DFT results

3C-carborundum, copper replacing silicon (Cu_Si), charge -1, 2 unpaired electrons, no free-carrier scattering / PBEsol (partly with r2SCAN force constants) + T-matrix and Boltzmann transport (remark: the same calculation in r2SCAN missed its lab check on dopants that give free carriers; the defect's scattering is probably a little low; leaves out scattering by the defect's spin or reorientation; may not be converged in the phonon mesh; rough, as it's largely extrapolated to long waves; rough, as its electronic state depends on the k-points; sensitive to a small gap between the defect's levels) / lattice thermal conductivity at 300 K (1e21 defects/cm³): 24.2 W/(m K)